DFT results

Nb15C8Sb (Cm) by r2SCAN → total magnetic moment per atom 0.00 μB/atom
SrCo$_{2}$Nb$_{2}$O$_{8}$ (I4$_{1}$/acd) by r2SCAN+U → highest magnetic moment on any atom 2.59 μB, magnetization 0.00 T, E(lowest non-FM order) − E(FM) -8 meV per magnetic atom
Mg$_{6}$SiO$_{8}$ (Fm$\bar{3}$m) by r2SCAN → density ρ 3.50 g/cc, E$_{hull}$ (compound itself excluded from the hull) 45 meV atom⁻¹, atomization energy per atom 5.49 eV per atom
SnTa$_{2}$O$_{6}$ (C2/c) by r2SCAN → G-modulus 71 GPa, Young's modulus 180 GPa